DFT results

Calculations on the (11-20) MoNbTi₂C₄ surface (R-3m, #166) (t_film = 6.1 Å) with r²SCAN+SOC (remark: doubtful: it includes the strain energy of another functional's geometry) yield a specific surface energy of 3.3 J m-2.
With PET-OMAD-S (machine-learned potential), we obtain for the (10-10) surface of Tl2ZrF6 (P-3m1) (10.5 Å film) a specific surface energy of 0.1 J m-2.
Calculations on the (100) ZnBaGe₃ surface (I4mm, #107) (t_film = 9.4 Å) with r2SCAN yield a specific surface energy of 0.5 J m-2.
With PBEsol, we obtain for the (100) surface of Si4CGe3 (I-42m) (7.9 Å film) a specific surface energy of 1.4 J m-2.
Calculations on the (001) surface of Nb5Ru6Pt (Immm) (12.7 Å film) with PET-OMAD-S (machine-learned potential) yield a specific surface energy of 2.6 J m-2.
Calculations on the (110) InPd₂Hf surface (P4/mmm, #123) (t_film = 4.7 Å) with PET-MAD-S 1.6 (machine-learned potential) yield a specific surface energy of 1.2 J m-2.
Calculations on the (110) surface of FeCo4Al3 (P4/mmm) (10.0 Å film) with PBEsol yield a specific surface energy of 2.4 J m-2.
With r2SCAN, we obtain for the (110) surface of Ca3Mg2Al (P4/mmm) (10.8 Å film) a specific surface energy of 0.7 J m-2.